Computed values

Within r2SCAN+rVV10, the reaction Mo(CO)6 → Mo(CO)5* + CO* at a full inhibitor layer of hexanethiol (bound by HexSH → C6H13S* + ½ H2; 6.1 per nm²), less one molecule per cell, on clean W(110) (lateral cell area: 1.48 nm²) (remark: not checked against measurements; the reference layer relaxed to a lower form) is found to have a reaction energy from the separated reactants to the adsorbed products of -1.52 eV.

gaseous Ta(NtBu)(NEtMe)3⁺ (doublet, cation of: (tert-butylimido)tris(ethylmethylamido)tantalum (TBTEMT)) was studied in ωB97X-D3(BJ), where its vibrational zero-point energy equals 12.520 eV.

gaseous CH3F (name: fluoromethane) was studied in B2GP-PLYP-D3(BJ)//ωB97X-D3(BJ), where its vertical IE equals 13.33 eV and its first adiabatic ionization energy equals 12.37 eV.

The reaction O-H* + Ru(tmm)(CO)3 → O-Ru(CO)3(tmm·H)* (Ru(tmm)(CO)3 = tricarbonyl(trimethylenemethane)ruthenium) on OH/4H-SiC(0001) (one OH on every first-layer Si) (supercell area 0.98 nm², p_gas = 10 Pa) was studied in transition-state theory on optB88-vdW//r2SCAN+rVV10 (remark: r2SCAN+rVV10 missed its lab check on sticking probabilities; on the hexagonally stacked one of this polytype's two terraces; the product can fall back, so it assumes a further step that takes 1 s; with estimated vibrations), where its log10 of the net rate per site in s⁻¹ at 150 °C, for this reaction in the absence of competing ones equals -18.9, its log10 of the net rate per site in s⁻¹ at 250 °C, for this reaction in the absence of competing ones equals -17.7, its log10 of the net rate per site in s⁻¹ at 350 °C, for this reaction in the absence of competing ones equals -16.9 and its log10 of the net rate per site in s⁻¹ at 450 °C, for this reaction in the absence of competing ones equals -16.4.

interfacial Ni in the Ir(111)/Ti-TiN(111) coincidence interface (Ti-terminated TiN) (area per solute 1.02 nm², supercell with 16:13 surface cells, rotation angle 13.9°, in-plane strains in TiN of 0.8% and 0.8%) was studied in RPBE (remark: not checked against measurements; an idealized interface, with no sites tried inside the TiN), where its E_seg,min (from a bulk Ir substitutional site, negative if bound) equals -0.23 eV.

Within PBEsol, the band of the symmetric Si-H stretch of SiH2 bonded to two Si (one mode per cell) at the reacting site after the step Si2H6(g) → Si2H5* + H* (at the two atoms of one dimer (bare Si and bare Si)) on otherwise H-covered Si(001)-2×1 (2.4 nm² cell) (remark: the product may have lower forms) is found to have an average interatomic distance in the bonds that stretch of 1.504 Å.

A free-standing (10-10) slab, 0.43 nm thick, of hexagonal Co [P63/mmc] (4 atomic layers thick, both Co surface layers 0.71 Å above the subsurface layer as cut, current in the [1-210] direction at 300 K) was studied in PBEsol (remark: not checked against measurements), where its Sharvin conductance per width GSh/W at a Fermi-level offset of -0.2 eV equals 8.18 G₀/nm, its Sharvin conductance per width GSh/W at a Fermi-level offset of -0.1 eV equals 7.87 G₀/nm, its Sharvin conductance per width GSh/W at a Fermi-level offset of +0.1 eV equals 8.51 G₀/nm and its Sharvin conductance per width GSh/W at a Fermi-level offset of +0.2 eV equals 8.25 G₀/nm.

Mo-site Zr paired with a neighbouring Te vacancy in free-standing ML 2H-MoTe2 was studied in r2SCAN+rVV10 (remark: a lower bound, as the guest's own compounds aren't counted; not checked against measurements), where its formation energy of the neutral defect (Mo-rich, Zr from hcp Zr) equals 0.87 eV and its formation energy of the neutral defect (Te-rich, Zr from hcp Zr) equals 0.54 eV.